* TiSnS4 in P3m1, -2% biaxial strain in the (0001) plane: rVV10 average volume per atom 21.3 A^3/atom
* Ti3SiN2 in P63/mmc: r2SCAN+SOC average volume per atom 11.3 A^3/atom
* AlGe2Sb in I-42d: SevenNet-l3i5 (machine-learned potential) average volume per atom 27.0 A^3/atom
* ZrAg₃ in P6₃/mmc, No. 194: PBEsol average volume per atom 18.0 A^3/atom
* ordered In₀.₇₅Al₀.₂₅As₀.₇₅Sb₀.₂₅ in Pmm2, No. 25, at 1 GPa: HSE06 average volume per atom 27.9 A^3/atom
* LaPdSn₂Si in I4mm, No. 107: r2SCAN+rVV10+SOC average volume per atom 22.7 A^3/atom
* Rb₂AsOF₅ in I4mm, No. 107: MS-PBEl average volume per atom 19.5 A^3/atom
* ordered SrSe₀.₂₅Te₀.₅S₀.₂₅ in Cmmm, No. 65: PBEsol average volume per atom 32.4 A^3/atom